When [Ga(C₆H₁₅NO₃)(H₂O)₅]3+ (solvent: water) (octahedral, singlet, ligand bound by 1 alcohol O, protonated at alcohol O ×2 and amine N; ligand, in any protonation state: triethanolamine) is calculated with B3LYP-D4/C-PCM with no outer waters, the O-H bond distance (most positive H) is 0.974 Å, the vibrational zero-point energy is 929.8 kJ mol⁻¹ and the co-ordination number of the gallium centre is 6.